DFT results

| compound | method | remark | result |
|---|---|---|---|
| PbHfₓTi₁₋ₓO₃ (x = 0.75)/LaScO₃ heterojunction (substrate: PbHf₀.₇₅Ti₀.₂₅O₃(001)) | a dielectric-dependent hybrid+SOC | - | band offset VBM(PbHf₀.₇₅Ti₀.₂₅O₃) − VBM(LaScO₃) 0.806 eV; calculated band gap Eg of PbHf₀.₇₅Ti₀.₂₅O₃ 3.374 eV; calculated band gap Eg of LaScO₃ 6.156 eV |
| β-Al1.5In0.5O3/β-Al0.25Ga1.75O3 on β-Ga2O3(010) | a dielectric-dependent hybrid+SOC | this method failed a lab check: barrier for holes | band offset VBM(β-Al₁.₅In₀.₅O₃) − VBM(β-Al₀.₂₅Ga₁.₇₅O₃) -0.259 eV |
| KₓNa₁₋ₓSbO₃ (x = 0.5)/BaTiO₃ heterojunction (substrate: K₀.₅Na₀.₅SbO₃(001)) | a dielectric-dependent hybrid+SOC | - | band offset VBM(K₀.₅Na₀.₅SbO₃) − VBM(BaTiO₃) -0.945 eV; calculated band gap Eg of K₀.₅Na₀.₅SbO₃ 2.577 eV; calculated band gap Eg of BaTiO₃ 3.202 eV |
| LaLuO3/Ba0.5Sr0.5ZrO3 on LaLuO3(001) | a dielectric-dependent hybrid+SOC | - | band offset VBM(LaLuO₃) − VBM(Ba₀.₅Sr₀.₅ZrO₃) 0.673 eV; calculated band gap Eg of LaLuO₃ 6.562 eV; calculated band gap Eg of Ba₀.₅Sr₀.₅ZrO₃ 5.488 eV |
| BaTiO₃/KₓAg₁₋ₓNbO₃ (x = 0.5) heterojunction (substrate: BaTiO₃(001)) | a dielectric-dependent hybrid+SOC | - | band offset VBM(BaTiO₃) − VBM(K₀.₅Ag₀.₅NbO₃) -0.116 eV; calculated band gap Eg of BaTiO₃ 3.187 eV; calculated band gap Eg of K₀.₅Ag₀.₅NbO₃ 2.712 eV |
| SrZrO₃/LaGaₓIn₁₋ₓO₃ (x = 0.5) heterojunction (substrate: LaGa₀.₅In₀.₅O₃(001)) | a dielectric-dependent hybrid+SOC | - | band offset VBM(SrZrO₃) − VBM(LaGa₀.₅In₀.₅O₃) -0.559 eV; calculated band gap Eg of SrZrO₃ 5.870 eV; calculated band gap Eg of LaGa₀.₅In₀.₅O₃ 5.320 eV |
| BaₓPb₁₋ₓTiO₃ (x = 0.5)/KₓAg₁₋ₓNbO₃ (x = 0.5) heterojunction (substrate: K₀.₅Ag₀.₅NbO₃(001)) | a dielectric-dependent hybrid+SOC | - | band offset VBM(Ba₀.₅Pb₀.₅TiO₃) − VBM(K₀.₅Ag₀.₅NbO₃) 0.557 eV; calculated band gap Eg of Ba₀.₅Pb₀.₅TiO₃ 2.551 eV; calculated band gap Eg of K₀.₅Ag₀.₅NbO₃ 2.731 eV |
| InₓAl₁₋ₓP (x = 0.375)/Zn₀.₅₆₂₅Mg₀.₄₃₇₅S₀.₇₅Se₀.₂₅ heterojunction (substrate: GaAs₀.₃₁₂₅P₀.₆₈₇₅(110)) | HSE06+SOC | - | band offset VBM(In₀.₃₇₅Al₀.₆₂₅P) − VBM(Zn₀.₅₆₂₅Mg₀.₄₃₇₅S₀.₇₅Se₀.₂₅) 1.117 eV; calculated band gap Eg of In₀.₃₇₅Al₀.₆₂₅P 1.909 eV; calculated band gap Eg of Zn₀.₅₆₂₅Mg₀.₄₃₇₅S₀.₇₅Se₀.₂₅ 3.396 eV |
| LaAlO3/BiGaO3 on BiGaO3(001) | a dielectric-dependent hybrid+SOC | - | band offset VBM(LaAlO₃) − VBM(BiGaO₃) -0.918 eV; calculated band gap Eg of LaAlO₃ 5.406 eV; calculated band gap Eg of BiGaO₃ 3.294 eV |
| KNbO₃/AgTaₓNb₁₋ₓO₃ (x = 0.75) heterojunction (substrate: YScO₃(001)) | a dielectric-dependent hybrid+SOC | - | band offset VBM(KNbO₃) − VBM(AgTa₀.₇₅Nb₀.₂₅O₃) -0.548 eV; calculated band gap Eg of KNbO₃ 2.945 eV; calculated band gap Eg of AgTa₀.₇₅Nb₀.₂₅O₃ 2.876 eV |
| InₓAl₁₋ₓAs (x = 0.1875)/Ge heterojunction (substrate: GaAs(110)) | HSE06+SOC | - | band offset VBM(In₀.₁₈₇₅Al₀.₈₁₂₅As) − VBM(Ge) -0.979 eV; calculated band gap Eg of In₀.₁₈₇₅Al₀.₈₁₂₅As 1.779 eV; calculated band gap Eg of Ge 0.711 eV |
| LaAlₓSc₁₋ₓO₃ (x = 0.25)/PbSnO₃ heterojunction (substrate: PbSnO₃(001)) | a dielectric-dependent hybrid+SOC | - | band offset VBM(LaAl₀.₂₅Sc₀.₇₅O₃) − VBM(PbSnO₃) -0.615 eV; calculated band gap Eg of LaAl₀.₂₅Sc₀.₇₅O₃ 6.208 eV; calculated band gap Eg of PbSnO₃ 3.003 eV |
| BaSn0.5Ti0.5O3/LaScO3 on KTaO3(001) | a dielectric-dependent hybrid+SOC | - | band offset VBM(BaSn₀.₅Ti₀.₅O₃) − VBM(LaScO₃) -0.306 eV; calculated band gap Eg of BaSn₀.₅Ti₀.₅O₃ 5.019 eV; calculated band gap Eg of LaScO₃ 6.200 eV |
| NaTaO₃/NaₓAg₁₋ₓNbO₃ (x = 0.5) heterojunction (substrate: SrTiO₃(001)) | a dielectric-dependent hybrid+SOC | - | band offset VBM(NaTaO₃) − VBM(Na₀.₅Ag₀.₅NbO₃) -1.028 eV; calculated band gap Eg of NaTaO₃ 4.452 eV; calculated band gap Eg of Na₀.₅Ag₀.₅NbO₃ 2.487 eV |
| β-AlInₓGa₁₋ₓO₃ (x = 0.5)/β-(AlₓGa₁₋ₓ)₂O₃ (x = 0.125) heterojunction (substrate: β-Ga₂O₃(−201)) | a dielectric-dependent hybrid+SOC | this method failed a lab check: barrier for holes | band offset VBM(β-AlIn₀.₅Ga₀.₅O₃) − VBM(β-Al₀.₂₅Ga₁.₇₅O₃) 0.251 eV |
| ZnO/MgₓZn₁₋ₓO (x = 0.125) heterojunction (substrate: GaN(10−10)) | HSE06+SOC | this method failed a lab check: barrier for holes | band offset VBM(ZnO) − VBM(Mg₀.₁₂₅Zn₀.₈₇₅O) 0.101 eV |